DFT results

| crystal | symmetry | method | remark | energy of formation [eV/atom] |
|---|---|---|---|---|
| Hf4AuGa | I422, #97 | revTPSS | - | -0.38 |
| Te4As3PI4 | P3m1, #156 | LDA+SOC | doubtful: it includes the strain energy of another functional's geometry | -0.25 |
| SrCuAgSnSSe3 | P1, #1 | MACE-MPA-0 (machine-learned potential) | - | -0.71 |
| Ta2AlW6Ti3 | Imm2, #44 | MACE-MPA-0 (machine-learned potential) | - | -0.06 |
| Li2AgSn | Fm-3m, #225 | r2SCAN-L | - | -0.28 |
| LaEu3Fe4C4 | I4mm, #107 | HSE06 hybrid DFT | doubtful: the cell isn't fully relaxed | 0.30 |
| BaAl3Si | I4mm, #107 | SCAN | - | -0.29 |
| YIn2ScN4 | Pm, #6 | PET-OMAD-S (machine-learned potential) | - | -0.85 |